Computed values

crystal & symmetry & system & lab value & theory & remark & γ_surf [J/m²] \\
\hline
CuAl2 (0001) surface & P-3m1 & 6.2 Å film & - & EAM (force field) & - & 1.0 \\
beta-tin-type InSb & I-4m2 & (100) surface, 11.6 Å film & - & DFT-PBEsol & - & 0.3 \\
Ti & Fm-3m & (001) surface, 6.2 Å film & Ti (P63/mmc): mean surface energy 1.7 J/m² & DFT (r2SCAN) & - & 1.8 \\
NaCsF2 (11-20) surface & R-3m & 7.6 Å film & - & DFT-PBE & - & 0.1 \\
fluorite-type NiSi2 (111) surface & - & 9.3 Å film & - & DFT-PBE & doubtful: it includes the strain energy of another functional's geometry & 1.0 \\
orthorhombic PdSi (010) surface & - & 5.2 Å film & - & rev-vdW-DF2 & doubtful: it includes the strain energy of another functional's geometry & 1.6 \\
MoWSi4 (010) surface & Cmmm & 3.9 Å film & - & DFT-PBEsol & - & 2.6 \\
TiHf2C3 (10-10) surface & P-3m1 & 8.3 Å film & - & DFT-PBEsol & - & 4.2 \\
Ta3GeSi5 & C2 & (001) surface, 13.2 Å film & - & PET-MAD-S 1.6 (machine-learned potential) & - & 2.3 \\
W2VCN2 (010) surface & Amm2 & 7.1 Å film & - & DFT-PBEsol & - & 3.1 \\
VTiO4 (100) surface & Cmmm & 12.8 Å film & - & DFT (LDA) & - & 0.7 \\
ZrTiS2 & P4mm & (110) surface, 4.9 Å film & - & RPBE & doubtful: it includes the strain energy of another functional's geometry & 0.1 \\